Computed values

Crystal; Symmetry; System; Theory; Remark; Formation energy [eV per atom]
monoclinic InAlY2O6; P21/c; -; r2SCAN+rVV10; -; -3.3
rhombohedral Ni3RbCs2H9; R-3m; -; DFT-LDA; doubtful: it includes the strain energy of another functional's geometry; -0.3
HgZrPd; P4/nmm; -; r2SCAN meta-GGA; -; -0.4
TiSiC2; Cm; -; r2SCAN meta-GGA; -; -0.2
cubic Co3VS4; P-43m; -; SCAN; doubtful: it includes the strain energy of another functional's geometry; -0.5
tetragonal BiGa2Sr; P4/mmm; -; HSE06 hybrid DFT; -; -0.3
monoclinic InGaPBi; Cc; -; MACE-MPA-0 (machine-learned potential); -; -0.1
tetragonal CdZnMg2O4; I-4; -; HSE06 hybrid DFT; -; -2.0
trigonal Zr3Se4Te2; P3m1; -; rVV10; -; -1.2
monoclinic BiLuO4; P2/c; -; AM05; doubtful; -2.0
tetragonal K2RbFrOCl2; I4mm; -; DFT (PBEsol); -; -1.6
MgHg5S5Se; Cm; -; DFT (PBEsol); -; -0.4
tetragonal Ni2LuYSb2; P-4m2; 1 + 1 superlattice; r2SCAN meta-GGA; -; -1.0
orthorhombic GaRuZn; Cmcm; -; MACE-MPA-0 (machine-learned potential); -; -0.2
orthorhombic CuPt2W; Pmmm; -; PET-OMat-S (machine-learned potential); -; -0.2
orthorhombic Hg2Be2STe3; Pmm2; -; PET-MAD-S 1.6 (machine-learned potential); -; -0.3